At the r2SCAN+rVV10//rev-vdW-DF2 level, Mo(CH2CHCH2)Cp(CO)2 adsorbed on Mo(321) precovered with 10.8 O per nm² (periodic surface cell of 1.67 square nanometres) (remark: the same calculation in rev-vdW-DF2 missed its lab check on clean surfaces; an adsorbed state may be short-lived; it may split as it lands) shows an adsorption energy, with more negative values meaning stronger binding of -1.04 eV. According to optB88-vdW//rev-vdW-DF2, RhCl3 adsorbed on the Rh(100) surface (remark: the same calculation in rev-vdW-DF2 missed its lab check; a pose with a barely broken bond is lower; some starts fell apart, so it may be short-lived) has an adsorption energy, with more negative values meaning stronger binding of -5.13 eV and a formation energy with Rh(s), HCl(g) and H2(g) as reference states of -2.68 eV. According to rev-vdW-DF2, AlH3(N(CH3)3) adsorbed on Al-terminated RuAl(100) precovered with 7.4 CO per nm² (periodic surface cell of 1.07 square nanometres) (remark: this method missed its lab check on clean surfaces) has an adsorption energy, with more negative values meaning stronger binding of -2.47 eV and an adsorption energy penalty vs. the clean surface (positive = weaker binding) of -0.36 eV. According to optB88-vdW//rev-vdW-DF2, Ru(acac)3 adsorbed on Ru(10-15) precovered with 5.9 NH per nm² (1.69 nm² cell, acac: acetylacetonate) (remark: the same calculation in rev-vdW-DF2 missed its lab check on clean surfaces; the layer rearranges into a higher form than its reference, and a lower one may exist; the search may have missed a lower arrangement of the layer) has an adsorption energy, with more negative values meaning stronger binding of -2.62 eV and an adsorption energy penalty vs. the clean surface (positive = weaker binding) of 3.01 eV. According to HSE06-D3//r2SCAN+rVV10, HfCp(NMe2)3 adsorbed on aminated monoclinic HfO2(001), with 3.8 bridging NH2 and 3.8 bridging OH per nm² (adsorbed as the whole molecule, 0.95 per square nanometre) (remark: not checked against measurements; the surface is metastable, as it has a lower form) has an Ead (negative values indicate attraction to the surface) of -1.29 eV.